Calculated properties

bare α-Al2O3(0001), surface Al atom (bonded to 3 O, and to Br of the adsorbate; 0.5 Å above the adsorbate-free surface's top heavy atom) beside reacted HBr (split into Br (on Al) and H (on O)), coverage 0.73 per nm² by r²SCAN ΔSCF on r²SCAN+rVV10 geometries (remark: its lab check passed, but had no case like this; its calibration, in a metal, may not carry over; other products may be lower) => Al 2p3/2 XPS peak position on a binding-energy scale zeroed at the adsorbate-free surface's vacuum level and calibrated with one measured line 78.70 eV